Simulation summary

Task: estimate the HSE06 result for La2Rh2Bi [P4/mbm] (remark: doubtful).
Answer: density of states within about 0.2 eV of the Fermi energy 0.479 states/eV per atom

Task: estimate the PBEsol result for orthorhombic LaYNiCu [Amm2, #38].
Answer: density of states within about 0.2 eV of the Fermi energy 0.847 states/eV per atom, GH 19.36 GPa, E_Hill 52.84 GPa, νH 0.365, polycrystalline longitudinal sound velocity 3.661 km/s and polycrystalline transverse sound velocity 1.689 km/s

Task: estimate the HSE06 result for a hexagonal Pt2AuCu(11-20) slab [P63/mmc, #194] (thickness t = 4.1 Å) (remark: doubtful).
Answer: density of states within about 0.2 eV of the Fermi energy 0.583 states/eV per atom

Task: estimate the PBEsol result for the (010) surface of Sc3Rh [Pnma] (12.6 Å film).
Answer: density of states within about 0.2 eV of the Fermi energy 1.310 states/eV per atom

Q: What does HISS give for a tetragonal YFe2BSi(100) slab [I4mm, #107] (thickness t = 7.4 Å)?
A: The density of states within about 0.2 eV of the Fermi energy is 0.290 states/eV per atom, the spin polarisation in the vicinity of the Fermi level is 29.46 % and the maximum local spin moment is 2.877 Bohr magnetons.

Q: What does r2SCAN give for the (110) surface of Ta5Fe [P4/mmm] (9.0 Å film)?
A: The density of states within about 0.2 eV of the Fermi energy is 0.946 states/eV per atom, the spin polarisation in the vicinity of the Fermi level is -4.41 % and the maximum local spin moment is 2.191 Bohr magnetons.

Task: estimate the HISS result for the (110) surface of ScRuNiZn [F-43m] (8.6 Å film).
Answer: density of states within about 0.2 eV of the Fermi energy 0.341 states/eV per atom

Q: What does v2-sregTM give for orthorhombic Fe5Ir [Cmmm, #65]?
A: The density of states within about 0.2 eV of the Fermi energy is 0.637 states/eV per atom, the spin polarisation in the vicinity of the Fermi level is 20.48 % and the maximum local spin moment is 2.690 Bohr magnetons.

Task: estimate the r2SCAN result for a tetragonal Hf5In3(110) slab [P4/mmm, #123] (thickness t = 10.9 Å).
Answer: density of states within about 0.2 eV of the Fermi energy 0.937 states/eV per atom

Task: estimate the PBEsol result for a slab model of the (11-20) surface of LaAuAs (thickness: approx. 9 Å, indexing: ordered cell, substitution: Ni for outermost Au).
Answer: density of states within about 0.2 eV of the Fermi energy 0.506 states/eV per atom

Q: What does HSE06 give for a trigonal TiTa2Mo6(10-10) slab [P-31m, #162] (thickness t = 13.3 Å)?
A: The density of states within about 0.2 eV of the Fermi energy is 0.602 states/eV per atom.

Q: What does r2SCAN+SOC give for an orthorhombic Sc2Pt5Zn(100) slab [Pbam, #55] (thickness t = 8.3 Å)?
A: The density of states within about 0.2 eV of the Fermi energy is 0.364 states/eV per atom.

Task: estimate the r2SCAN result for a tetragonal MgZr3Co2(110) slab [P4/mmm, #123] (thickness t = 4.3 Å).
Answer: density of states within about 0.2 eV of the Fermi energy 0.668 states/eV per atom, spin polarisation in the vicinity of the Fermi level -13.70 % and maximum local spin moment 0.707 Bohr magnetons

Q: What does mBEEF give for a slab model of the (110) surface of PdAuIn2 (ca. 12 Å thick) (remark: doubtful)?
A: The density of states within about 0.2 eV of the Fermi energy is 0.286 states/eV per atom.

Task: estimate the PBEsol result for a monoclinic RuNi4Al5(100) slab [C2/m, #12] (thickness t = 17.8 Å).
Answer: density of states within about 0.2 eV of the Fermi energy 0.440 states/eV per atom

Task: estimate the HSE06 result for a hexagonal Y3Rh2NiIn3(10-10) slab [P-62m, #189] (thickness t = 12.8 Å).
Answer: density of states within about 0.2 eV of the Fermi energy 0.530 states/eV per atom